{"formula": "gas-phase reaction AlF2Cl → AlF2 + Cl", "xc": "PBE0-D3(BJ)", "R(Al-Cl_LG) in the reactant, LG = leaving group [Å]": 2.060, "cumulative Wiberg-Mayer bond order of the leaving ligand to the remaining fragment": 1.00, "relaxed bond stiffness (inverse compliance) of the bond being cleaved [N/m]": 296, "Bader fragment charge of the leaving ligand before dissociation [e]": -0.80, "electronic dissociation energy with fragments kept at their geometries in the reactant [kJ/mol]": 478}
{"formula": "gas-phase reaction AlMe2Cl → AlMe2 + Cl", "xc": "PBE0-D3(BJ)", "R(Al-Cl_LG) in the reactant, LG = leaving group [Å]": 2.114, "cumulative Wiberg-Mayer bond order of the leaving ligand to the remaining fragment": 0.94, "relaxed bond stiffness (inverse compliance) of the bond being cleaved [N/m]": 235, "Bader fragment charge of the leaving ligand before dissociation [e]": -0.84, "electronic dissociation energy with fragments kept at their geometries in the reactant [kJ/mol]": 513}